RPBE ΔSCF on r2SCAN+rVV10 geometries run on clean NiSi(010) surface (indexed in Pnma with b as the shortest axis), C atom (bonded to 3 H and C; 3.8 Å above the adsorbate-free surface's top heavy atom; one of 2 alike) of intact adsorbed SiH2(NEt2)2, coverage 0.44 per nm² (remark: its lab check passed, but had no case like this; the thin slab distorts; the surface is metastable, as it has a lower form) finished: core-level C 1s binding energy (from the Fermi level, calibrated to one measured line) = 284.88 eV
rev-vdW-DF2//r2SCAN+rVV10 run on bare β-Ga2O3(010), reaction GaCl3* + NMe3(g) → GaCl3(NMe3)* at a top Ga atom (originally bonded to 3 O), 1.37 nm² cell (remark: not checked against measurements; a state may be metastable; the surface is metastable, as it has a lower form) finished: reaction energy of the ligand's uptake = -0.80 eV
harmonic transition-state theory on optB88-vdW//rev-vdW-DF2 run on Al(CH₃)₃* dissociation into Al(CH₃)₂* and CH₃* on F-precovered Ru(0001) (11.8 F/nm²), 1.02 nm² cell (remark: the same calculation in rev-vdW-DF2 missed its lab check on clean surfaces' barriers; any barrier to entering the layer is left out; no saddle, as the path falls straight to the products; may be too fast, as any rise to the separated fragments isn't counted) finished: log10 of the reaction probability per collision from the gas (300 °C, if the layer doesn't block it) = 0.0
LAK on r2SCAN geometries run on a-GaZnO (Ga:Zn = 2:1), O atom (bonded to 2 Ga and 1 Zn; 3.07 Å from the defect) at an O vacancy holding one H (charge +1; as H on metal; the missing O was bonded to 2 Ga and 1 Zn; nearest metals Zn at 1.7 Å, Ga at 1.8 Å, Ga at 3.1 Å, Ga at 3.3 Å and Ga at 3.3 Å) (remark: such values missed their lab check; a learned potential made the glass) finished: quadrupole coupling C_Q of ¹⁷O = 3.73 MHz
r2SCAN+rVV10 run on uncovered (110) face of molybdenum, gain peak (mostly the antisymmetric C-H stretch of CH3 bonded to Pt) in the infrared difference spectrum (after less before, reacting groups only, field normal to the surface, 20 cm-1 line width) of the step Pt(MeCp)Me3 → Pt(MeCp)Me2* + Me*, 1.1 nm² cell (remark: such values missed their lab check in r2SCAN+rVV10; other bonds also changed, which the equation doesn't show; the product may have lower forms) finished: harmonic wavenumber = 3108 cm-1
DD-PBE0 on r2SCAN geometries run on Rh_i in amorphous GeSe, Fermi level at mid-gap (remark: not checked against measurements; a learned potential made the glass) finished: most stable charge state = 1 e
HSE run on Ge, B-vacancy pair (B_Ge–V_Ge), net spin 1 μB at charge 0 and 0 μB at charge -1 (remark: the spin is unsure; the pair isn't bound at some charges) finished: transition level above valence band (0/-1) = 0.15 eV, transition level below conduction band (0/-1) = 0.64 eV
HSE run on ordered Hf₀.₅Zr₀.₅O₂ (Pc, No. 7), La-Ta pair (La_Hf–Ta_Hf), an ordered alloy, in its lowest form at each charge (remark: the spin is unsure; not checked against measurements) finished: lowest principal value of the elastic dipole (positive if it expands the crystal) (charge -2, Fermi level at the valence band top) = 11.4 eV, middle principal value of the elastic dipole (positive if it expands the crystal) (charge -2, Fermi level at the valence band top) = 15.4 eV, highest principal value of the elastic dipole (positive if it expands the crystal) (charge -2, Fermi level at the valence band top) = 29.3 eV
r2SCAN+rVV10 run on short-circuited TiN(001)/PbZr₀.₅Ti₀.₅O₃(001)/TiN(001) heterostructure with PbZr₀.₅Ti₀.₅O₃ in the tetragonal P4mm phase, 16 cation planes thick, ending in (Zr,Ti)O2 below and PbO above, ordered alloy, rock-salt TiN strained to fit the film, abrupt single-domain model, polarized toward the top interface, at the interface that the polarization points away from (remark: not checked against measurements; the electrode is strained by up to 5.5%) finished: areal density of contacts from the film's Zr to the electrode's Ti = 12.6 per nm², shortest length of contacts from the film's Zr to the electrode's Ti = 3.13 Å, mean length of contacts from the film's Zr to the electrode's Ti = 3.13 Å
binary-encounter-Bethe (BEB) theory on G0W0 levels//ωB97X-D3(BJ) run on gaseous SnH2(NH2), name: amidodihydridotin (remark: not checked against measurements) finished: electron-impact ionization rate coefficient (Maxwellian electrons, kT = 2 eV) = 4.9e-16 m³/s, electron-impact ionization rate coefficient (Maxwellian electrons, kT = 3 eV) = 3.1e-15 m³/s, electron-impact ionization rate coefficient (Maxwellian electrons, kT = 5 eV) = 1.6e-14 m³/s, electron-impact ionization rate coefficient (Maxwellian electrons, kT = 10 eV) = 7e-14 m³/s
PBEsol on HSE06 geometries run on InP, antisite P on the In sublattice, charge +1, spin 1/2, about C3v symmetry, nucleus: In with 4 P at 2.54 to 2.65 Å, 4.8 Å from the atom with the most spin, mean of 6 alike (remark: its structure isn't quite that of the measured centre; the isotropic part lacks core polarization) finished: isotropic ¹¹⁵In hyperfine coupling a = -8.89 MHz, axial ¹¹⁵In hyperfine coupling b (A∥ = a + 2b) = -0.72 MHz
r2SCAN on r2SCAN+rVV10 geometries run on bare AlN(10-10), Zr atom (in C9H17N2Zr; bonded to 2 N and 5 C, and to 2 N and Al of the surface) of reacted ZrCp(NMe2)3 (split into C9H17N2Zr (on Al and N) and C2H6N (on Al)), coverage 0.59 per nm² (remark: other products may be lower) finished: Bader charge of Zr (ground state) = 2.31 e